Computed values

Calculations on In2PtSr8 (C2/m) with r²SCAN yield a 5d orbital population per Pt atom (occupied states) of 9.5, an occupied Pt 5d band center relative to the Fermi level of -2.70 eV, a 5s orbital population per In atom (occupied states) of 1.7, an occupied In 5s band center relative to the Fermi level of -5.04 eV, a 5p orbital population per In atom (occupied states) of 3.7 and an occupied In 5p band center relative to the Fermi level of -0.91 eV.
With r²SCAN, we obtain for Y6P3Se2S (C2/m) an intraband plasma frequency of 4.36 eV, a √⟨v_F²⟩ of 7.21 ×10⁵ m/s, a ρ_0λ product of 19.5 ×10⁻¹⁶ Ω m², a smallest principal plasma frequency of 3.78 eV, a largest intraband plasma frequency of 4.74 eV and a best-axis ρλ of 17.1 ×10⁻¹⁶ Ω m².
Calculations on AuPdTi2 (P4/mmm) with r²SCAN yield an ε′(633 nm) of -3.9 and an ε_2 at 633 nm of 15.
Calculations on Pb2KRbSb2 (P3m1) with r2SCAN+rVV10 yield an E_above_hull of 1 meV per atom, an energy of cohesion of 2.67 eV per atom, a ρ of 5.63 g/cm3 and a formation energy per atom including spin-orbit coupling of -0.407 eV per atom.
Calculations on Mn3Pd12Zn (P4/mmm) with r²SCAN yield a ⟨q_Bader⟩(Mn) of 0.97 e, a ⟨q_Bader⟩(Pd) of -0.29 e and a ⟨q_Bader⟩(Zn) of 0.57 e.
Calculations on rubidium tetrafluoroaluminate (RbAlF4) (P4/mbm) with r²SCAN yield a 4p orbital population per Rb atom (occupied states) of 6.0, a DOS-weighted average of E − E_VBM over occupied Rb 4p states of -6.73 eV, a 3p orbital population per Al atom (occupied states) of 0.5, a DOS-weighted average of E − E_VBM over occupied Al 3p states of -3.45 eV, a 2p orbital population per F atom (occupied states) of 5.7 and a DOS-weighted average of E − E_VBM over occupied F 2p states of -1.67 eV.
Calculations on Ag7Mg2Ba3 (R-3m) with r²SCAN yield a 5p orbital population per Ba atom (occupied states) of 6.0, an occupied Ba 5p band center relative to the Fermi level of -14.29 eV, a 4d orbital population per Ag atom (occupied states) of 9.9 and an occupied Ag 4d band center relative to the Fermi level of -4.91 eV.
Calculations on Ni2Sc3Ge4 (C2/m) with r²SCAN yield a spectral reflectance R(λ) at 450 nm of 47 %, a spectral reflectance R(λ) at 550 nm of 48 %, a spectral reflectance R(λ) at 633 nm of 49 % and a spectral reflectance R(λ) at 650 nm of 49 %.
With r2SCAN+rVV10, we obtain for C7H5ClN2O2 (P-1) an average Bader volume of C of 8.6 Å3, an average Bader volume of H of 5.3 Å3, an average Bader volume of O of 16.2 Å3, an average Bader volume of N of 17.5 Å3 and an average Bader volume of Cl of 28.1 Å3.
Calculations on La2NiSnN (P21/m) with r²SCAN yield an average Bader volume of La of 22.9 Å3, an average Bader volume of Ni of 17.8 Å3, an average Bader volume of Sn of 36.0 Å3 and an average Bader volume of N of 15.0 Å3.
Calculations on C9H10ClNO (P-1) with r2SCAN+rVV10 yield a shear modulus of 4.6 GPa, a modulus of elasticity in tension of 12.2 GPa, a Poisson's ratio of 0.32, a ρ of 1.48 g/cm3, an incompressibility K of 10.9 GPa and an elastic anisotropy index Aᵁ of 8.7.
Calculations on TaSb (P4/nmm) with r2SCAN+rVV10 yield a modulus of the antimony nuclear quadrupole coupling e²Qq/h of 87.3 MHz and a frequency of the uppermost Sb NQR line of 26.2 MHz.
Calculations on TiNi15Sn4 (P4/mmm) with r²SCAN yield an ε′(633 nm) of -12 and an ε_2 at 633 nm of 23.
With r2SCAN+U, we obtain for Ba3Zr2MoO9 (C2/m) an EFG V_zz (Zr) of -1.66 ×10²¹ V/m², a Zr-site field-gradient asymmetry parameter of 0.24, a modulus of the zirconium nuclear quadrupole coupling e²Qq/h of 7.08 MHz, a frequency of the uppermost Zr NQR line of 2.10 MHz, an EFG V_zz (Mo) of -10.1 ×10²¹ V/m² and a Mo-site field-gradient asymmetry parameter of 0.07.
Calculations on Sc5ZrNi6 (Cmmm) with r²SCAN yield a 3d orbital population per Sc atom (occupied states) of 1.9, an occupied Sc 3d band center relative to the Fermi level of -2.24 eV, a 4d orbital population per Zr atom (occupied states) of 3.3, an occupied Zr 4d band center relative to the Fermi level of -2.62 eV, a 3d orbital population per Ni atom (occupied states) of 8.9 and an occupied Ni 3d band center relative to the Fermi level of -2.15 eV.
Calculations on quadruple perovskite Fe4Cu3TbO12 with r2SCAN+U shifted to the HSE06 gap yield an α_dir(589 nm) of 2.9 per μm and a theoretical maximum power conversion efficiency of a 0.5 μm thick solar cell from direct absorption of 21.1 %.